| Crystal | Symmetry | Case | Theory | Remark | Result | experiment |
|---|---|---|---|---|---|---|
| Cu2 S3 Sc2 Se1 | C2 | in the Cu2Ga2S3Se lattice | PBEsol | - | calculated bandgap energy 1.0 eV | - |
| B1 C2 Hf2 Zr1 | P3m1 | - | PET-OMAD-S (machine-learned potential) | - | average volume per atom 13 Å³/atom | - |
| Ca1 Cu2 O4 Sr1 | P4/mmm | biaxially strained by +1% in the (001) plane | PBEsol | doubtful | direction-averaged in-plane stress σ_ip (positive for tension) 4.236 GPa | - |
| Sr2Br3I | P-6m2 | +2.25% biaxial strain in the (10-10) plane, other dimensions held | LDA | without LO-TO splitting | maximum zone-center phonon frequency (no LO-TO splitting) 162 cm^-1 | - |
| Cd1 Cl6 Ge1 | - | free-standing 2D crystal, in the CdSiCl6 lattice | PBE | - | conduction band minimum below the vacuum level 5.2 eV | - |
| Al1 Ga2 In1 O6 | Cm | +1% uniaxial strain parallel to [010] | r2SCAN | - | orientationally averaged effective hole mass (harmonic average) 2.814 m_0 | - |
| Li6 Mo1 O8 Si1 | Pm | biaxially strained by -1.5% in the (001) plane | PBE | - | E(ε) − E(0) 2.273 meV per atom; direction-averaged in-plane stress σ_ip (positive for tension) -1.900 GPa | - |
| Re2CoSi | F-43m | - | PET-OMat-S (machine-learned potential) | doubtful: the cell is unstable against strain in DFT | elastic tensor component C11 262.5 GPa; elastic tensor component C12 265.0 GPa; elastic tensor component C44 77.61 GPa | - |
| Co3 Cu3 Ni1 Zn1 | P-6m2 | - | RPBE | - | electronic density of states near the Fermi level (within about 0.2 eV) 0.800 states/eV per atom; degree of spin polarisation around E_F -54.26 %; largest local magnetic moment (spin contribution) 1.536 μB | - |
| In1 N3 Sc2 | Immm | biaxially strained by +2.4% in the (001) plane | PBEsol | - | average volume per atom 12 Å³/atom | - |
| HgSiNP | P3m1 | +0.75% uniaxial strain along [11-20] | PET-OMat-S (machine-learned potential) | - | average volume per atom 18 Å³/atom | - |
| YSi2TaO8 | I-4m2 | +2% uniaxial strain along [100], other dimensions held | PBE | - | average nearest-neighbor distance 1.738 angstrom; d_min(Ta–first shell) 2.114 angstrom; longest Ta–X distance (X = first-shell neighbor) 2.187 angstrom | - |
| Hf3 N8 Si3 | R3 | - | SevenNet-l3i5 (machine-learned potential) | - | ΔH_f -1.2 eV per atom | - |
| FeB-type YPt | Pnma | -1.2% uniaxial strain parallel to [001] | PET-MAD-S 1.6 (machine-learned potential) | - | E(ε) − E(0) 0.757 meV per atom; tension-positive uniaxial stress -0.951 GPa | - |
| Cr1 N4 Nb2 W1 | Amm2 | biaxially strained by +2% in the (001) plane | PBE | - | electronic density of states near the Fermi level (within about 0.2 eV) 0.371 states/eV per atom; degree of spin polarisation around E_F 70.42 %; largest local magnetic moment (spin contribution) 1.809 μB | - |
| Nb3Mo3Co7 | R3m | +2% uniaxial strain along [0001], other dimensions held | PBE | - | electronic density of states near the Fermi level (within about 0.4 eV) 1.324 states/eV per atom; E(ε) − E(0) 7.188 meV per atom; tension-positive uniaxial stress 8.400 GPa | - |
| Al1 Bi1 O6 Sc2 | R3 | biaxially strained by +1% in the (0001) plane | PBEsol | - | calculated bandgap energy 2.6 eV | - |
| ordered InSe0.5S0.5 | P-6m2 | biaxially strained by -0.8% in the (0001) plane | PBE+D3(BJ) | - | average volume per atom 27 Å³/atom | - |
| Pb2ZrTaO6 | P4/mmm | - | LAK | doubtful: it includes the strain energy of another functional's geometry | ΔH_f -2.6 eV per atom | - |
| LiScO2 | P41212 | - | rigid-ion Morse (force field) | - | bulk modulus 79 GPa | - |
| Co1 Ni1 Si2 | P4/mmm | in the RuCoSi2 lattice | PBEsol | - | electronic density of states near the Fermi level (within about 0.2 eV) 0.622 states/eV per atom; ⟨v_F⟩ 3.877 10⁵ m/s; orientationally averaged unscreened plasma frequency 5.340 eV; ab-plane unscreened plasma frequency 5.571 eV; ω_p ∥ c 4.846 eV; direction-averaged ρλ 8.481 10⁻¹⁶ Ω m² | - |
| Cr1 N2 Ti1 | P-3m1 | - | PBEsol | - | average volume per atom 9 Å³/atom | - |
| ordered Ge0.5Si0.5C | P63mc | in the SnSiC2 lattice | HSE06@PBE | - | calculated direct gap E_g,dir 3.392 eV | - |
| C1 Cr3 N4 Ta2 | Amm2 | - | r2SCAN | doubtful: it includes the strain energy of another functional's geometry | ΔH_f -0.6 eV per atom | - |
| ordered Ge0.375Si0.625 | Cm | +1% uniaxial strain parallel to [100] | PBE | - | calculated direct gap E_g,dir 0.894 eV | - |
| C1 Ge7 | P3m1 | - | GFN1-xTB (tight binding) | - | average volume per atom 21 Å³/atom | - |
| ordered Mg0.6Zn0.4O | R-3m | - | PBE | - | average volume per atom 10 Å³/atom | - |
| carborundum | P63/mmc | - | PET-OMAD-S (machine-learned potential) | - | elastic tensor component C44 88.18 GPa | - |
| O6 Ru1 Sn1 Sr2 | I4/m | +1.5% uniaxial strain parallel to [110] | PBEsol | - | unit cell dimension c 8.085 angstrom; mass density 6.388 g/cc; average nearest-neighbor distance 2.109 angstrom; d_min(Sn–first shell) 2.045 angstrom; longest Sn–X distance (X = first-shell neighbor) 2.076 angstrom; mean transverse normal strain -0.373 % | - |
| hexagonal cadmium(II) selenide | - | P = 2 GPa | GLLB-SC | - | orientationally averaged effective hole mass (harmonic average) 0.261 m_0 | CdSe (P63mc) at ambient pressure: hole mass 0.6 m_e (density-of-states) |
| ordered Cd0.5Mg0.5Te | P3m1 | biaxially strained by -0.8% in the (0001) plane | HSE06@PBE | - | calculated direct gap E_g,dir 2.132 eV | - |
| Se3 Ta1 Te1 W1 | P3m1 | +2% uniaxial strain parallel to [1-100] | rev-vdW-DF2 | - | electronic density of states near the Fermi level (within about 0.2 eV) 0.580 states/eV per atom; E(ε) − E(0) 3.390 meV per atom; tension-positive uniaxial stress 2.580 GPa | - |